DFT results

tetragonal Ba2Mn2Ni4BeSiAs4 (I4/mmm, no. 139) by DFT-r2SCAN => volume 18.0 Å³/atom
ScIn3O6 (R-3) by DFT-r2SCAN => volume 12.5 Å³/atom
monoclinic V3O4 (C2/c, no. 15) by r²SCAN+U => volume 10.6 Å³/atom
hexagonal CoAuO2 (P63/mmc, no. 194) by DFT-r2SCAN => volume 10.9 Å³/atom
Li3NiMnAlMo2O8 (C222) by r²SCAN+U => volume 9.6 Å³/atom
CaMg3Nb5 (P4/nmm) by DFT-r2SCAN => volume 21.5 Å³/atom
rhombohedral FeCuC (R-3m, no. 166) by DFT-r2SCAN => volume 12.1 Å³/atom
orthorhombic NbN2 (Immm, no. 71) by DFT-r2SCAN => volume 12.9 Å³/atom